DFT results

Calculations on CdRu4Sc5 in #123 with r²SCAN yield an interband ε2 averaged over 800–2500 nm of 16.

Calculations on Al5CoCuLa in #44 with r²SCAN yield an interband ε2 averaged over 800–2500 nm of 31.